Relaxed structures from a DFT study of the etch step (*N)SiF3 + COF2(g) → *N(COF) + SiF4(g) (COF2 breaking the last Si-N back bond; once the site has reacted with 2 HF; the site also has a dative bond) on β-Si3N4(0001) with 6.0 NH2 and 6.0 NH per nm²

They can include metastable forms, forms that only their symmetry keeps from distorting, and reference structures, such as a clean host or a free molecule. Many lattices were held, and may come from another functional. Learned potentials proposed many of the starting structures, and made any amorphous part.

A slab (1 C, 5 F, 45 H, 68 N, 1 O and 45 Si atoms), relaxed in r2SCAN+rVV10 with the first 60 atoms held:
165
Lattice="13.1581 0 0 -6.5791 11.3953 0 0 0 25" pbc="T T F"
H 10.91 0.98 6
H 6.86 1.36 6
H 1.97 1.46 6
H 4.33 4.77 6
H 0.28 5.16 6
H 8.55 5.26 6
H -2.25 8.57 6
H 6.86 8.96 6
H 1.97 9.06 6
H 4.55 1.87 6.36
H -0.66 2.73 6.36
H 9.27 3 6.36
H -2.03 5.66 6.36
H 5.92 6.52 6.36
H 2.69 6.8 6.36
H 4.55 9.46 6.36
H -0.66 10.32 6.36
H -3.89 10.6 6.36
N 8.77 0 7.2
Si 10.49 0.21 7.2
Si 7.73 1.38 7.2
Si 1.52 2.21 7.2
N -0.2 2.39 7.2
N 4.61 2.43 7.2
N 8.75 2.78 7.2
N 2.19 3.8 7.2
Si 3.91 4.01 7.2
Si 1.15 5.18 7.2
Si 8.1 6.01 7.2
N -1.97 6.22 7.2
N 6.38 6.19 7.2
N 2.17 6.58 7.2
N 8.768 7.6 7.2
Si -2.67 7.81 7.2
Si 7.73 8.98 7.2
Si 1.52 9.8 7.2
N -0.2 9.99 7.2
N 4.61 10.02 7.2
N -4.41 10.38 7.2
N 4.39 0 8.65
N 10.98 1.02 8.65
N 1.97 1.37 8.65
N 6.78 1.41 8.65
Si 5.06 1.59 8.65
Si -1.15 2.42 8.65
Si 9.25 3.59 8.65
N -2.19 3.8 8.65
N 4.41 4.82 8.65
N 0.2 5.2 8.65
N 8.55 5.17 8.65
Si -1.52 5.39 8.65
Si 5.43 6.22 8.65
Si 2.67 7.38 8.65
N 4.39 7.6 8.65
N -2.17 8.62 8.65
N 1.97 8.97 8.65
N 6.78 9 8.65
Si 5.06 9.19 8.65
Si -1.15 10.02 8.65
Si -3.91 11.18 8.65
N 8.777 0.009 10.134
Si 10.498 0.204 10.113
Si 7.741 1.397 10.104
Si 1.523 2.225 10.074
N -0.211 2.395 10.114
N 4.634 2.419 10.096
N 8.773 2.796 10.102
N 2.202 3.809 10.123
Si 3.927 4.001 10.11
Si 1.165 5.188 10.08
Si 8.08 6 10.105
N -1.968 6.212 10.091
N 6.35 6.173 10.108
N 2.172 6.597 10.103
N 8.767 7.587 10.116
Si -2.674 7.802 10.104
Si 7.73 8.97 10.103
Si 1.51 9.813 10.101
N -0.213 9.985 10.094
N 4.62 10.012 10.102
N -4.398 10.367 10.094
N 2.08 1.366 11.433
N 0.199 5.182 11.514
Si -3.879 11.167 11.542
N 10.994 1.012 11.58
N 6.796 1.426 11.554
Si 5.08 1.576 11.554
Si -1.154 2.412 11.577
Si 9.245 3.602 11.573
N 4.377 4.796 11.583
N 8.553 5.18 11.554
Si -1.52 5.399 11.551
Si 5.406 6.193 11.579
Si 2.654 7.417 11.567
N -2.178 8.601 11.553
N 1.961 8.989 11.555
N 6.788 8.985 11.551
Si 5.076 9.181 11.568
Si -1.151 9.985 11.562
N -2.175 3.796 11.706
N 4.374 7.591 11.675
N -2.167 11.377 11.653
H 2.486 2.013 12.111
H 0.751 1.68 12.484
N 4.522 2.428 12.929
N 8.728 2.736 12.946
Si 1.164 5.155 12.92
N 6.433 6.195 12.944
N -1.984 6.268 12.939
N -0.15 9.985 12.943
N 4.585 10.074 12.946
N -4.484 10.385 12.931
Si 10.454 0.23 13.041
Si 7.707 1.366 13.024
N -0.03 2.184 12.966
Si 8.132 6.026 13.015
N 2.094 6.573 12.965
Si -2.672 7.839 13.048
Si 7.717 8.974 13.025
Si 1.54 9.804 13.027
Si 3.868 4.008 13.059
N -4.382 7.619 13.136
N 8.755 0.004 13.168
N 2.167 3.829 13.232
H -0.437 1.438 13.522
H 4.166 1.793 13.64
H 9.469 2.702 13.646
H -2.454 5.667 13.619
H 2.871 6.471 13.626
H -0.518 10.626 13.646
H 6.079 6.837 13.654
H 4.221 9.441 13.659
H -4.151 10.782 13.802
H -0.854 4.635 14.2
N 0.148 4.709 14.336
N 6.706 1.289 14.425
N 4.338 4.906 14.447
N 8.738 5.22 14.417
N 6.745 8.883 14.445
N 2.132 9.007 14.437
N 10.788 1.122 14.48
F 1.991 1.594 14.518
Si 1.167 3.046 14.517
N -2.188 8.524 14.531
H 6.062 2.046 14.605
H 8.39 4.296 14.63
H 5.317 5.075 14.627
H 1.814 8.07 14.636
H -1.217 8.785 14.623
H 6.13 9.661 14.641
H 11.645 1.469 14.895
H -2.779 9.198 14.995
H 10.122 0.922 15.214
H 0.295 5.263 15.176
H 8.801 5.799 15.244
H 7.16 0.981 15.274
H 3.825 4.646 15.283
H 7.271 8.632 15.273
H 2.158 9.575 15.274
F -0.031 2.435 15.506
F 1.991 3.687 15.809
O -3.695 10.803 16.131
C 2.069 0.118 16.603
F -5.807 11.31 16.566
F 2.302 1.188 17.311

A slab (1 C, 5 F, 45 H, 68 N, 1 O and 45 Si atoms), relaxed in r2SCAN+rVV10 with the first 60 atoms held:
165
Lattice="13.1581 0 0 -6.5791 11.3953 0 0 0 25" pbc="T T F"
H 10.91 0.98 6
H 6.86 1.36 6
H 1.97 1.46 6
H 4.33 4.77 6
H 0.28 5.16 6
H 8.55 5.26 6
H -2.25 8.57 6
H 6.86 8.96 6
H 1.97 9.06 6
H 4.55 1.87 6.36
H -0.66 2.73 6.36
H 9.27 3 6.36
H -2.03 5.66 6.36
H 5.92 6.52 6.36
H 2.69 6.8 6.36
H 4.55 9.46 6.36
H -0.66 10.32 6.36
H -3.89 10.6 6.36
N 8.77 0 7.2
Si 10.49 0.21 7.2
Si 7.73 1.38 7.2
Si 1.52 2.21 7.2
N -0.2 2.39 7.2
N 4.61 2.43 7.2
N 8.75 2.78 7.2
N 2.19 3.8 7.2
Si 3.91 4.01 7.2
Si 1.15 5.18 7.2
Si 8.1 6.01 7.2
N -1.97 6.22 7.2
N 6.38 6.19 7.2
N 2.17 6.58 7.2
N 8.768 7.6 7.2
Si -2.67 7.81 7.2
Si 7.73 8.98 7.2
Si 1.52 9.8 7.2
N -0.2 9.99 7.2
N 4.61 10.02 7.2
N -4.41 10.38 7.2
N 4.39 0 8.65
N 10.98 1.02 8.65
N 1.97 1.37 8.65
N 6.78 1.41 8.65
Si 5.06 1.59 8.65
Si -1.15 2.42 8.65
Si 9.25 3.59 8.65
N -2.19 3.8 8.65
N 4.41 4.82 8.65
N 0.2 5.2 8.65
N 8.55 5.17 8.65
Si -1.52 5.39 8.65
Si 5.43 6.22 8.65
Si 2.67 7.38 8.65
N 4.39 7.6 8.65
N -2.17 8.62 8.65
N 1.97 8.97 8.65
N 6.78 9 8.65
Si 5.06 9.19 8.65
Si -1.15 10.02 8.65
Si -3.91 11.18 8.65
N 8.777 0.009 10.134
Si 10.498 0.203 10.111
Si 7.737 1.396 10.104
Si 1.518 2.216 10.088
N -0.214 2.407 10.103
N 4.63 2.416 10.096
N 8.771 2.795 10.102
N 2.199 3.806 10.134
Si 3.923 3.996 10.111
Si 1.165 5.185 10.083
Si 8.083 6.002 10.104
N -1.965 6.211 10.094
N 6.355 6.173 10.104
N 2.173 6.595 10.102
N 8.771 7.588 10.123
Si -2.669 7.801 10.103
Si 7.737 8.976 10.101
Si 1.509 9.814 10.1
N -0.214 9.989 10.095
N 4.62 10.011 10.1
N -4.392 10.368 10.091
N 2.012 1.345 11.451
N 0.206 5.195 11.529
N 11.005 1.006 11.578
N 6.792 1.429 11.556
Si 5.068 1.573 11.558
Si -1.146 2.417 11.558
Si 9.252 3.602 11.565
N 4.388 4.791 11.58
N 8.555 5.18 11.556
Si -1.514 5.4 11.557
Si 5.411 6.19 11.573
Si 2.661 7.418 11.56
N -2.164 8.593 11.554
N 1.963 8.989 11.553
N 6.797 8.995 11.552
Si 5.083 9.173 11.556
Si -1.155 9.991 11.561
Si -3.9 11.177 11.55
N -2.176 3.799 11.693
N 4.38 7.586 11.66
N -2.18 11.375 11.657
H 2.216 1.974 12.226
N 4.53 2.421 12.941
N 8.745 2.727 12.942
Si 1.181 5.163 12.928
N 6.438 6.208 12.935
N -0.148 9.988 12.939
N 4.582 10.047 12.937
N -4.465 10.368 12.942
Si 10.465 0.202 13.031
H 0.324 1.404 12.975
Si 7.711 1.364 13.02
N -0.167 2.302 13.041
Si 8.132 6.024 13.014
N -1.988 6.262 12.953
N 2.116 6.578 12.964
Si -2.666 7.844 13.039
Si 7.721 8.969 13.027
Si 1.541 9.807 13.023
Si 3.892 4.005 13.059
N 8.762 0.007 13.161
N -4.372 7.612 13.165
N 2.191 3.843 13.261
H 4.114 1.787 13.618
H -2.477 5.653 13.614
H 2.902 6.47 13.613
H 6.091 6.864 13.638
H 4.2 9.414 13.641
H -0.517 10.626 13.642
H -0.908 2.173 13.738
H 9.461 2.754 13.662
H -3.863 10.509 13.747
H -0.791 4.717 14.31
N 6.723 1.291 14.427
N 0.218 4.773 14.4
N 4.381 4.914 14.435
N 8.715 5.199 14.422
N -2.229 8.71 14.443
N 6.723 8.856 14.432
N 2.13 9.011 14.435
N 10.884 1.016 14.503
F 2.027 1.632 14.527
H 6.037 2.016 14.587
Si 1.256 3.105 14.597
H 8.331 4.282 14.61
H 5.364 5.091 14.587
H 1.83 8.067 14.624
H 6.087 9.627 14.585
H -1.269 8.9 14.678
H 11.775 0.904 14.971
H 10.148 1.015 15.197
H 0.411 5.37 15.201
H -2.856 8.741 15.231
H 7.177 1.003 15.283
H 3.894 4.654 15.285
H 8.699 5.772 15.257
H 7.263 8.697 15.274
H 2.157 9.575 15.274
F 0.065 2.493 15.574
F 2.113 3.727 15.864
F 3.972 0.57 16.11
O -4.301 10.543 16.276
C 2.776 0.188 16.517
F 2.285 1.119 17.29

A slab (1 C, 5 F, 45 H, 68 N, 1 O and 45 Si atoms), relaxed in r2SCAN+rVV10 with the first 60 atoms held:
165
Lattice="13.1581 0 0 -6.5791 11.3953 0 0 0 25" pbc="T T F"
H 10.91 0.98 6
H 6.86 1.36 6
H 1.97 1.46 6
H 4.33 4.77 6
H 0.28 5.16 6
H 8.55 5.26 6
H -2.25 8.57 6
H 6.86 8.96 6
H 1.97 9.06 6
H 4.55 1.87 6.36
H -0.66 2.73 6.36
H 9.27 3 6.36
H -2.03 5.66 6.36
H 5.92 6.52 6.36
H 2.69 6.8 6.36
H 4.55 9.46 6.36
H -0.66 10.32 6.36
H -3.89 10.6 6.36
N 8.77 0 7.2
Si 10.49 0.21 7.2
Si 7.73 1.38 7.2
Si 1.52 2.21 7.2
N -0.2 2.39 7.2
N 4.61 2.43 7.2
N 8.75 2.78 7.2
N 2.19 3.8 7.2
Si 3.91 4.01 7.2
Si 1.15 5.18 7.2
Si 8.1 6.01 7.2
N -1.97 6.22 7.2
N 6.38 6.19 7.2
N 2.17 6.58 7.2
N 8.768 7.6 7.2
Si -2.67 7.81 7.2
Si 7.73 8.98 7.2
Si 1.52 9.8 7.2
N -0.2 9.99 7.2
N 4.61 10.02 7.2
N -4.41 10.38 7.2
N 4.39 0 8.65
N 10.98 1.02 8.65
N 1.97 1.37 8.65
N 6.78 1.41 8.65
Si 5.06 1.59 8.65
Si -1.15 2.42 8.65
Si 9.25 3.59 8.65
N -2.19 3.8 8.65
N 4.41 4.82 8.65
N 0.2 5.2 8.65
N 8.55 5.17 8.65
Si -1.52 5.39 8.65
Si 5.43 6.22 8.65
Si 2.67 7.38 8.65
N 4.39 7.6 8.65
N -2.17 8.62 8.65
N 1.97 8.97 8.65
N 6.78 9 8.65
Si 5.06 9.19 8.65
Si -1.15 10.02 8.65
Si -3.91 11.18 8.65
N 8.766 0.005 10.13
Si 10.485 0.201 10.1
Si 7.735 1.397 10.103
Si 1.506 2.213 10.091
N -0.219 2.401 10.095
N 4.63 2.423 10.095
N 8.763 2.796 10.099
Si 3.917 4.001 10.114
Si 1.158 5.187 10.118
Si 8.086 6.002 10.103
N -1.938 6.214 10.102
N 6.359 6.178 10.095
N 2.177 6.591 10.096
N -4.381 7.588 10.131
Si -2.659 7.797 10.105
Si 7.742 8.978 10.101
Si 1.506 9.809 10.1
N -0.217 9.989 10.096
N 4.618 10.015 10.093
N -4.384 10.367 10.09
N 2.197 3.801 10.17
N 2.002 1.334 11.45
Si -1.167 2.405 11.547
Si 2.676 7.412 11.545
Si -3.895 11.175 11.55
N 10.975 1.004 11.556
N 6.791 1.432 11.558
Si 5.068 1.586 11.551
Si 9.253 3.607 11.558
N 4.394 4.808 11.583
N 0.241 5.197 11.597
N 8.543 5.178 11.555
Si -1.488 5.386 11.567
Si 5.418 6.216 11.555
N 4.392 7.606 11.636
N -2.167 8.607 11.555
N 1.959 8.98 11.552
N 6.802 9.02 11.554
Si 5.087 9.191 11.551
Si -1.153 10.002 11.561
N -2.182 3.801 11.661
N -2.176 11.388 11.665
H 2.193 1.951 12.232
N 4.511 2.459 12.919
N 8.753 2.729 12.939
N -2.046 6.262 12.92
N 6.449 6.257 12.907
N 2.203 6.531 12.924
N -0.148 9.999 12.941
N 4.576 10.056 12.935
N -4.433 10.357 12.945
Si 10.466 0.218 13.017
Si 7.718 1.369 13.017
N -0.194 2.378 12.963
Si 8.135 6.031 13.008
Si -2.683 7.848 13.023
Si 7.723 8.981 13.028
Si 1.544 9.803 13.02
H 0.301 1.495 13.07
Si 3.962 4.071 13.091
Si 1.145 5.212 13.095
N 8.762 0.005 13.174
N -4.381 7.621 13.185
N 2.245 3.914 13.548
H 9.488 2.725 13.644
H -2.457 5.637 13.615
H 2.941 6.538 13.628
H 6.102 6.921 13.601
H 4.176 9.42 13.627
H -0.51 10.65 13.638
H 4.272 1.807 13.659
H -3.774 10.436 13.716
H -0.81 2.514 13.757
H -0.497 6.216 14.322
N 6.719 1.319 14.427
N 4.569 4.942 14.432
N 8.675 5.19 14.42
N -2.217 8.712 14.439
N 6.722 8.884 14.433
N 2.125 8.984 14.421
N 10.887 1.057 14.485
F 2.19 1.367 14.55
H 5.554 5.155 14.476
N 0.192 5.491 14.511
H 6.134 2.12 14.624
H 8.333 4.249 14.562
H 1.803 8.042 14.592
H -1.234 8.883 14.598
H 6.065 9.635 14.59
H 11.827 0.977 14.852
Si 1.931 2.904 14.853
H -0.312 4.707 14.908
H 10.233 0.856 15.232
H 7.189 1.006 15.266
H 4.163 4.752 15.336
H 8.63 5.73 15.274
H -2.679 8.414 15.288
H 7.229 8.666 15.282
H 2.094 9.53 15.272
F 0.513 2.931 15.56
F 2.933 3.179 16.059
F 2.328 6.343 16.342
F 0.481 7.356 16.692
C 1.114 6.201 16.852
O 0.728 5.287 17.477

A slab (3 F, 45 H, 68 N and 45 Si atoms), relaxed in r2SCAN+rVV10 with the first 60 atoms held:
161
Lattice="13.1581 0 0 -6.5791 11.3953 0 0 0 25" pbc="T T F"
H 10.91 0.98 6
H 6.86 1.36 6
H 1.97 1.46 6
H 4.33 4.77 6
H 0.28 5.16 6
H 8.55 5.26 6
H -2.25 8.57 6
H 6.86 8.96 6
H 1.97 9.06 6
H 4.55 1.87 6.36
H -0.66 2.73 6.36
H 9.27 3 6.36
H -2.03 5.66 6.36
H 5.92 6.52 6.36
H 2.69 6.8 6.36
H 4.55 9.46 6.36
H -0.66 10.32 6.36
H -3.89 10.6 6.36
N 8.77 0 7.2
Si 10.49 0.21 7.2
Si 7.73 1.38 7.2
Si 1.52 2.21 7.2
N -0.2 2.39 7.2
N 4.61 2.43 7.2
N 8.75 2.78 7.2
N 2.19 3.8 7.2
Si 3.91 4.01 7.2
Si 1.15 5.18 7.2
Si 8.1 6.01 7.2
N -1.97 6.22 7.2
N 6.38 6.19 7.2
N 2.17 6.58 7.2
N 8.768 7.6 7.2
Si -2.67 7.81 7.2
Si 7.73 8.98 7.2
Si 1.52 9.8 7.2
N -0.2 9.99 7.2
N 4.61 10.02 7.2
N -4.41 10.38 7.2
N 4.39 0 8.65
N 10.98 1.02 8.65
N 1.97 1.37 8.65
N 6.78 1.41 8.65
Si 5.06 1.59 8.65
Si -1.15 2.42 8.65
Si 9.25 3.59 8.65
N -2.19 3.8 8.65
N 4.41 4.82 8.65
N 0.2 5.2 8.65
N 8.55 5.17 8.65
Si -1.52 5.39 8.65
Si 5.43 6.22 8.65
Si 2.67 7.38 8.65
N 4.39 7.6 8.65
N -2.17 8.62 8.65
N 1.97 8.97 8.65
N 6.78 9 8.65
Si 5.06 9.19 8.65
Si -1.15 10.02 8.65
Si -3.91 11.18 8.65
N 8.777 0.008 10.133
Si 10.498 0.202 10.111
Si 7.74 1.396 10.103
Si 1.518 2.217 10.089
N -0.213 2.406 10.102
N 4.633 2.418 10.095
N 8.772 2.796 10.102
N 2.2 3.806 10.131
Si 3.924 3.997 10.11
Si 1.165 5.184 10.084
Si 8.083 6.003 10.102
N -1.96 6.215 10.095
N 6.354 6.174 10.103
N 2.172 6.596 10.102
N 8.771 7.589 10.113
Si -2.671 7.803 10.104
Si 7.735 8.973 10.101
Si 1.509 9.813 10.1
N -0.213 9.987 10.094
N 4.62 10.01 10.1
N -4.391 10.367 10.1
N 2.022 1.356 11.455
N 0.208 5.188 11.53
N 6.793 8.979 11.549
N 11.003 1.007 11.575
N 6.797 1.43 11.555
Si 5.075 1.578 11.555
Si -1.15 2.42 11.553
Si 9.25 3.607 11.566
N 4.388 4.793 11.579
N 8.555 5.184 11.552
Si -1.511 5.403 11.558
Si 5.41 6.192 11.571
Si 2.657 7.415 11.562
N -2.177 8.605 11.554
N 1.962 8.988 11.554
Si 5.082 9.171 11.557
Si -1.154 9.994 11.56
Si -3.893 11.186 11.552
N -2.174 11.382 11.648
N -2.177 3.803 11.691
N 4.377 7.586 11.664
H 2.237 1.998 12.218
N 4.543 2.426 12.94
N 8.741 2.735 12.944
Si 1.183 5.152 12.932
N 6.439 6.204 12.935
N -0.148 9.997 12.94
N 4.59 10.051 12.939
Si 10.468 0.205 13.031
H 0.321 1.406 12.953
Si 7.714 1.367 13.02
N -0.167 2.304 13.027
Si 8.135 6.034 13.007
N -1.974 6.271 12.954
N 2.113 6.572 12.964
Si -2.667 7.841 13.045
Si 7.72 8.979 13.025
Si 1.542 9.809 13.023
N -4.481 10.393 12.952
Si 3.899 4.007 13.059
N -4.377 7.627 13.128
N 8.765 0.008 13.159
N 2.2 3.837 13.258
H 4.129 1.793 13.62
H -2.446 5.664 13.627
H 2.897 6.47 13.616
H 6.081 6.843 13.645
H 4.203 9.419 13.642
H -0.505 10.649 13.638
H -0.901 2.178 13.731
H 9.453 2.771 13.669
H -4.403 10.96 13.79
H -0.779 4.693 14.33
N 6.724 1.289 14.428
N 0.23 4.756 14.407
N 4.386 4.916 14.437
N 8.732 5.227 14.416
N 6.752 8.885 14.447
N 2.134 9.012 14.433
N 10.878 1.025 14.502
F 2.038 1.607 14.495
N -2.192 8.541 14.534
H 6.052 2.028 14.587
Si 1.278 3.081 14.595
H 8.344 4.322 14.642
H 5.369 5.082 14.594
H 1.829 8.069 14.622
H -1.21 8.773 14.609
H 6.094 9.628 14.637
H -2.741 9.328 14.855
H 11.77 0.94 14.974
H 10.14 1.026 15.193
H 0.427 5.351 15.209
H 8.796 5.816 15.238
H 7.185 1.012 15.283
H 3.897 4.651 15.284
H 7.258 8.62 15.282
H 2.151 9.575 15.272
F 0.08 2.465 15.557
F 2.135 3.693 15.861

A slab (1 C, 1 F, 45 H, 68 N, 1 O and 44 Si atoms), relaxed in r2SCAN+rVV10 with the first 60 atoms held:
160
Lattice="13.1581 0 0 -6.5791 11.3953 0 0 0 25" pbc="T T F"
H 10.91 0.98 6
H 6.86 1.36 6
H 1.97 1.46 6
H 4.33 4.77 6
H 0.28 5.16 6
H 8.55 5.26 6
H -2.25 8.57 6
H 6.86 8.96 6
H 1.97 9.06 6
H 4.55 1.87 6.36
H -0.66 2.73 6.36
H 9.27 3 6.36
H -2.03 5.66 6.36
H 5.92 6.52 6.36
H 2.69 6.8 6.36
H 4.55 9.46 6.36
H -0.66 10.32 6.36
H -3.89 10.6 6.36
N 8.77 0 7.2
Si 10.49 0.21 7.2
Si 7.73 1.38 7.2
Si 1.52 2.21 7.2
N -0.2 2.39 7.2
N 4.61 2.43 7.2
N 8.75 2.78 7.2
N 2.19 3.8 7.2
Si 3.91 4.01 7.2
Si 1.15 5.18 7.2
Si 8.1 6.01 7.2
N -1.97 6.22 7.2
N 6.38 6.19 7.2
N 2.17 6.58 7.2
N 8.768 7.6 7.2
Si -2.67 7.81 7.2
Si 7.73 8.98 7.2
Si 1.52 9.8 7.2
N -0.2 9.99 7.2
N 4.61 10.02 7.2
N -4.41 10.38 7.2
N 4.39 0 8.65
N 10.98 1.02 8.65
N 1.97 1.37 8.65
N 6.78 1.41 8.65
Si 5.06 1.59 8.65
Si -1.15 2.42 8.65
Si 9.25 3.59 8.65
N -2.19 3.8 8.65
N 4.41 4.82 8.65
N 0.2 5.2 8.65
N 8.55 5.17 8.65
Si -1.52 5.39 8.65
Si 5.43 6.22 8.65
Si 2.67 7.38 8.65
N 4.39 7.6 8.65
N -2.17 8.62 8.65
N 1.97 8.97 8.65
N 6.78 9 8.65
Si 5.06 9.19 8.65
Si -1.15 10.02 8.65
Si -3.91 11.18 8.65
N 8.768 0.003 10.131
Si 10.488 0.201 10.101
Si 7.738 1.396 10.102
Si 1.499 2.211 10.096
N -0.224 2.399 10.093
N 4.631 2.423 10.09
N 8.76 2.798 10.098
Si 3.918 4 10.118
Si 1.156 5.19 10.123
Si 8.086 6.001 10.103
N -1.943 6.215 10.099
N 6.359 6.179 10.095
N 2.183 6.588 10.092
N 8.774 7.588 10.132
Si -2.661 7.797 10.104
Si 7.742 8.98 10.102
Si 1.508 9.808 10.101
N -0.214 9.985 10.094
N 4.62 10.016 10.092
N -4.381 10.365 10.091
N 2.195 3.801 10.188
N 2.007 1.327 11.45
Si 5.073 1.577 11.537
Si 2.687 7.411 11.536
Si -3.888 11.17 11.55
N 10.979 1.003 11.553
N 6.794 1.425 11.556
Si -1.172 2.409 11.552
Si 9.248 3.606 11.561
N 4.403 4.804 11.593
N 0.234 5.223 11.602
N 8.533 5.179 11.559
Si -1.499 5.388 11.566
Si 5.42 6.221 11.556
N 4.4 7.612 11.629
N -2.168 8.605 11.555
N 1.961 8.975 11.552
N 6.808 9.037 11.56
Si 5.089 9.2 11.553
Si -1.147 9.995 11.558
N -2.19 3.805 11.653
N -2.17 11.381 11.656
H 2.216 1.943 12.227
N -0.18 2.436 12.92
N 4.495 2.443 12.89
N 8.753 2.724 12.94
N -2.058 6.258 12.922
N 6.442 6.267 12.915
N 2.238 6.501 12.897
N -0.145 9.995 12.94
N 4.569 10.059 12.935
Si 10.473 0.23 13.022
Si 7.721 1.361 13.018
Si 8.13 6.04 13.01
Si -2.685 7.845 13.022
Si 7.725 9.001 13.036
Si 1.548 9.795 13.023
N -4.418 10.378 12.97
H 0.408 1.644 13.134
Si 4.001 4.057 13.102
Si 1.106 5.255 13.113
N -4.386 7.632 13.185
N 2.188 11.392 13.186
H 4.256 1.813 13.645
H 9.509 2.678 13.625
N 2.251 3.942 13.613
H -2.479 5.629 13.607
H 2.937 6.555 13.634
H 6.104 6.952 13.593
H 4.18 9.42 13.628
H -0.503 10.654 13.631
H -3.697 10.369 13.691
H -0.523 2.887 13.753
N 6.706 1.31 14.418
N 8.671 5.197 14.417
H -0.619 6.11 14.41
N -2.222 8.723 14.433
N 6.716 8.899 14.435
N 2.103 8.952 14.424
N 10.878 1.107 14.459
H 8.373 4.238 14.536
N 4.594 4.914 14.46
H 5.572 5.164 14.481
N 0.198 5.526 14.522
H 6.108 2.105 14.601
H 1.73 8.028 14.607
H -1.238 8.892 14.586
H 6.075 9.665 14.593
H 11.843 1.267 14.711
C 1.977 3.207 14.7
F 3.116 2.542 15.183
H 0.049 4.77 15.174
H 10.353 0.805 15.27
H 7.18 1.024 15.265
O 0.982 3.015 15.347
H 8.614 5.718 15.282
H -2.68 8.423 15.283
H 7.222 8.677 15.283
H 2.106 9.507 15.27
H 4.244 4.632 15.364

A slab (1 C, 1 F, 45 H, 68 N, 1 O and 44 Si atoms), relaxed in r2SCAN+rVV10 with the first 60 atoms held:
160
Lattice="13.1581 0 0 -6.5791 11.3953 0 0 0 25" pbc="T T F"
H 10.91 0.98 6
H 6.86 1.36 6
H 1.97 1.46 6
H 4.33 4.77 6
H 0.28 5.16 6
H 8.55 5.26 6
H -2.25 8.57 6
H 6.86 8.96 6
H 1.97 9.06 6
H 4.55 1.87 6.36
H -0.66 2.73 6.36
H 9.27 3 6.36
H -2.03 5.66 6.36
H 5.92 6.52 6.36
H 2.69 6.8 6.36
H 4.55 9.46 6.36
H -0.66 10.32 6.36
H -3.89 10.6 6.36
N 8.77 0 7.2
Si 10.49 0.21 7.2
Si 7.73 1.38 7.2
Si 1.52 2.21 7.2
N -0.2 2.39 7.2
N 4.61 2.43 7.2
N 8.75 2.78 7.2
N 2.19 3.8 7.2
Si 3.91 4.01 7.2
Si 1.15 5.18 7.2
Si 8.1 6.01 7.2
N -1.97 6.22 7.2
N 6.38 6.19 7.2
N 2.17 6.58 7.2
N 8.768 7.6 7.2
Si -2.67 7.81 7.2
Si 7.73 8.98 7.2
Si 1.52 9.8 7.2
N -0.2 9.99 7.2
N 4.61 10.02 7.2
N -4.41 10.38 7.2
N 4.39 0 8.65
N 10.98 1.02 8.65
N 1.97 1.37 8.65
N 6.78 1.41 8.65
Si 5.06 1.59 8.65
Si -1.15 2.42 8.65
Si 9.25 3.59 8.65
N -2.19 3.8 8.65
N 4.41 4.82 8.65
N 0.2 5.2 8.65
N 8.55 5.17 8.65
Si -1.52 5.39 8.65
Si 5.43 6.22 8.65
Si 2.67 7.38 8.65
N 4.39 7.6 8.65
N -2.17 8.62 8.65
N 1.97 8.97 8.65
N 6.78 9 8.65
Si 5.06 9.19 8.65
Si -1.15 10.02 8.65
Si -3.91 11.18 8.65
N 8.767 0.003 10.132
Si 10.486 0.201 10.099
Si 7.736 1.396 10.103
Si 1.502 2.212 10.095
N -0.222 2.4 10.094
N 4.63 2.422 10.089
N 8.76 2.797 10.098
Si 3.918 4 10.115
Si 1.156 5.19 10.125
Si 8.087 6.002 10.103
N -1.942 6.215 10.1
N 6.361 6.182 10.094
N 2.181 6.589 10.092
N 8.775 7.589 10.132
Si -2.661 7.797 10.104
Si 7.742 8.98 10.102
Si 1.507 9.807 10.101
N -0.215 9.985 10.094
N 4.62 10.017 10.092
N -4.384 10.367 10.092
N 2.195 3.802 10.187
N 2.001 1.33 11.454
Si 5.069 1.578 11.541
Si -1.173 2.407 11.547
Si 2.687 7.41 11.536
N 10.977 1.002 11.553
N 6.792 1.426 11.557
Si 9.246 3.606 11.56
N 4.404 4.812 11.582
N 0.235 5.221 11.607
N 8.533 5.178 11.559
Si -1.498 5.387 11.567
Si 5.422 6.224 11.553
N 4.4 7.613 11.628
N -2.17 8.606 11.554
N 1.96 8.975 11.553
N 6.806 9.034 11.559
Si 5.089 9.199 11.551
Si -1.151 9.997 11.558
Si -3.892 11.172 11.552
N -2.191 3.803 11.654
N -2.175 11.382 11.656
H 2.222 1.946 12.228
N -0.185 2.445 12.93
N 4.494 2.451 12.887
N 8.751 2.723 12.94
N -2.063 6.26 12.918
N 6.44 6.258 12.917
N 2.241 6.498 12.896
N -0.148 9.996 12.939
N 4.569 10.058 12.934
Si 10.468 0.225 13.018
Si 7.715 1.361 13.02
Si 8.128 6.038 13.01
Si -2.69 7.847 13.021
Si 7.722 8.998 13.037
Si 1.544 9.795 13.023
N -4.428 10.379 12.969
H 0.386 1.635 13.132
Si 3.999 4.063 13.085
Si 1.109 5.254 13.121
N -4.39 7.631 13.185
N 2.185 11.393 13.186
H 9.499 2.694 13.633
N 2.246 3.942 13.599
H -2.465 5.634 13.617
H 2.941 6.552 13.634
H 6.096 6.932 13.603
H 4.175 9.418 13.625
H -0.501 10.664 13.626
H 4.202 1.852 13.653
H -3.724 10.399 13.706
H -0.657 2.784 13.753
N 6.701 1.297 14.415
N 8.671 5.196 14.421
H -0.559 6.246 14.351
N -2.225 8.72 14.432
N 6.713 8.894 14.436
N 2.102 8.952 14.423
N 10.888 1.091 14.466
H 8.35 4.243 14.54
N 4.572 4.91 14.462
H 5.558 5.122 14.505
N 0.205 5.603 14.524
H 6.052 2.051 14.593
C 2.125 3.115 14.648
H 1.736 8.025 14.603
H -1.244 8.912 14.581
H 6.064 9.652 14.595
H 11.856 1.133 14.752
O 2.934 2.365 15.144
H -0.089 4.872 15.149
H 10.319 0.809 15.255
H 7.156 1 15.268
F 0.899 3.141 15.283
H 4.22 4.573 15.349
H 8.586 5.723 15.281
H -2.681 8.43 15.286
H 7.219 8.672 15.284
H 2.094 9.504 15.271
